With rev-vdW-DF2, we obtain for 2L HfSe₂ with antiparallel AbC-AcB stacking order (under a vertical pressure of 4 GPa, sites lettered from the bottom, anions in capitals) (remark: not checked against measurements; sensitive to the choice of valence shells) a vertical separation between the closest atomic planes of neighboring layers of 2.748 Å.